Computed values

formula & case & method & remark & lowest segregation energy E$_{seg}$,min with respect to the most stable solute site in bulk Ir (negative if bound) [eV] \\
\hline
B-doped Σ9 (221)[1-10] symmetric tilt grain boundary in fcc Ir & 1.13 solute atoms per nm² & r2SCAN & this method missed its lab check & -1.74 \\